First-principles data

| formula | system | functional | remark | A_iso(²⁹Si) [MHz] | anisotropic part b of the silicon-29 hyperfine interaction (where A∥ = a + 2b) [MHz] |
|---|---|---|---|---|---|
| Si-I | Ga_Si–S_Si pair, charge 0, spin 1/2, about C3v symmetry, nucleus: Si with 4 Si at 2.36 Å, 4.5 Å from the atom with the most spin, mean of 3 alike | PBEsol on HSE06 geometries | probably depends on the cell's size; the isotropic part lacks core polarization | -11.6 | 0.04 |
| 4H-SiC | Be_Si–N_C pair, 4H polytype, charge 0, spin 1/2, on the hexagonal site of C and the hexagonal site of Si, about Cs symmetry, nucleus: Si with 4 C at 1.86 to 1.89 Å, 1.86 Å from the atom with the most spin | HSE | the isotropic part lacks core polarization | 24.2 | 0.38 |